Computed values

YHOS (P21/m) | r2SCAN | K0: 75 GPa
PtV2S6, W at the vanadium position in a sheet, 1 in 6 | PBEsol | N(E) within ~0.4 eV of EF: 0.274 states/eV per atom
LaCoC (P21/c) | HSE06 (remark: doubtful: it includes the strain energy of another functional's geometry) | enthalpy of formation: -0.02 eV per atom
Ga3NAsSb (Cm) | HSE06 | calculated band gap Eg: 0.00 eV
(100) HfNiGe surface (Pnma), 9.7 Å film | SG4 (remark: doubtful: it includes the strain energy of another functional's geometry) | E_surf: 2.58 J m-2
TaTi3Si2Ge2 (Pmm2), Mo at the Ta position, 1 in 4 | PBEsol | substitution energy: 0.28 eV
La2Co3RuGe4 (P-4m2), neutral Ge monovacancy (next to 2 Co and 2 Ru), 30-atom cell | r2SCAN | average displacement of first-nearest-neighbor atoms away from the defect site: -0.312 Å | maximum atomic displacement in the host lattice: 0.733 Å
monoclinic HfO2 (P21/c), Rh at the Hf position, 1 in 8 | HSE06 (remark: doubtful: two programs disagree under PBEsol) | substitution energy: 9.84 eV
(100) Ta3W2Mo surface (P2/m), 8.4 Å film | optB88-vdW (remark: doubtful: it includes the strain energy of another functional's geometry) | E_surf: 3.37 J m-2
MnNi2S6 (C2/m), sheet, 1 layer | HSE06 | largest local magnetic moment (spin contribution): 3.316 μB
WPtAl (I-4m2), Ge at the Al position (next to 6 Pt and 6 W), 1 in 8 | HSE06 | N(E) within ~0.4 eV of EF: 0.340 states/eV per atom
SnGeSi2O8 (P2), Bi at the Sn position, 1 in 4 | PBEsol | total spin moment ms of the cell: 0.979 μB | largest local magnetic moment (spin contribution): 0.165 μB
Ta2W4GaB7 (C2) | r2SCAN | N(E) within ~0.4 eV of EF: 0.315 states/eV per atom
Ce2Pd4CuGa3 (P-4m2) | PBEsol | cell length a: 4.038 Å | lattice parameter c: 11.05 Å | crystal density: 9.021 g/cm³ | average nearest-neighbor distance: 2.613 Å | mean bond length at the Cu site for 8-fold coordination: 2.707 Å
Sr2ZnS3 (Pnma), Cd substituting for Zn, 1 in 8 | HISS | calculated max. energy gap near EF: 3.801 eV | calculated HOMO-LUMO energy gap ΔEHL: 3.801 eV
(001) CsI4 surface (P21/c), 5.1 Å film | HSE06 | electron affinity χ: 3.55 eV
IrBiTe (P213) | LDA (remark: doubtful: it includes the strain energy of another functional's geometry) | enthalpy of formation: -0.25 eV per atom
Fe3Pt2, (001)-oriented film, about 9 Å thick ({100} on the underlying cubic axes), with Co for the outermost Fe | r2SCAN | vacuum work function: 4.37 eV
AuSn4Sb (C2/c) | HISS | N(E) within ~0.4 eV of EF: 0.403 states/eV per atom
(11-20) Ti4C3Bi surface (R-3m), 7.9 Å film | r2SCAN | calculated band gap Eg: 0.00 eV
Sc5In2AlN8 (P2/m), neutral Sc-on-In antisite defect (site 2 of 2), 32-atom cell, from the pure elements | BLYP (remark: doubtful: it includes the strain energy of another functional's geometry) | energy of formation: -5.38 eV
(010) Hf2NbVN4 surface (Cm), 4.7 Å film | rMS-RPBEl | N(E) within ~0.2 eV of EF: 0.490 states/eV per atom
Sc4As3Se (Cmmm), neutral Se monovacancy, 32-atom cell, from the pure elements | PET-MAD-S 1.6 (machine-learned potential) | energy of formation: 4.65 eV
YNi3Si3 (I4/mmm), Au at the Ni position (5-fold site), 1 in 12 | MACE-MPA-0 (machine-learned potential) | substitution energy: 1.08 eV
SrCaW2O8 (P2) | HSE06+BSE | Eb (lowest direct exciton): 1.397 eV | lowest optically allowed excitonic transition energy: 4.117 eV | refractive index n at 589 nm with electron-hole interaction: 2.128
TaMo15 (Pm-3m), neutral Mo monovacancy (site 2 of 4), 32-atom cell, Ta-rich | vdW-DF3-opt1 (remark: doubtful: it includes the strain energy of another functional's geometry) | energy of formation: 3.15 eV
WCl3Br (C2/m), I at the Cl position (2-fold site), 16.7% I | r2SCAN+D3(BJ) | cell length a: 12.56 Å | cell length b: 6.743 Å | lattice parameter c: 8.039 Å | average distance from the dopant site to its 2 nearest neighbors: 2.665 Å | volume change per atom: 6.654 %
Ni2B (Fm-3m), neutral Ni-on-B antisite defect, 24-atom cell, B-rich | PET-OMAD-S (machine-learned potential) | energy of formation: 4.11 eV
Cs2CaI4 (I4/mmm) | PBEsol | elastic-constant Debye temperature TD: 103.8 K
(11-20) InAlPSb surface (P3m1), 4.2 Å film | vdW-DF2 | electron affinity χ: 3.59 eV
(100) CaAl2Se4 surface (I422), 14.9 Å film | GW (G0W0@r2SCAN) | calculated minimum direct band gap: 4.595 eV
Ag2GeS3 (P21/c) | r2SCAN | enthalpy of formation: -0.30 eV per atom; vs measured: Ag2GeS3 (Cmc21): formation enthalpy -198 kJ/mol (298 K, EMF)